Computed values

diamond-cubic germanium, defect pair of a substitutional N atom and a substitutional Si atom (NGe–SiGe), at the measured lattice, charge 0, spin 1/2, about Cs symmetry, nucleus: Ge with 4 Ge at 2.44 to 2.45 Å, 2.44 Å from the atom with the most spin
functional: HSE06 hybrid DFT
remark: the isotropic part lacks core polarization
principal ⁷³Ge hyperfine value (smallest in size): -1.42 MHz
principal ⁷³Ge hyperfine value (middle in size): -2.48 MHz
principal ⁷³Ge hyperfine value (largest in size): -7.30 MHz

argutite (germania), Mo substituting for Ge (MoGe), charge 0, spin 1, about D2h symmetry, nucleus: Ge with 6 O at 1.86 to 1.92 Å, 2.92 Å from the atom with the most spin, mean of 2 alike
functional: HSE06 hybrid DFT
remark: the isotropic part lacks core polarization
principal ⁷³Ge hyperfine value (smallest in size): -20.1 MHz
principal ⁷³Ge hyperfine value (middle in size): -20.1 MHz
principal ⁷³Ge hyperfine value (largest in size): -20.9 MHz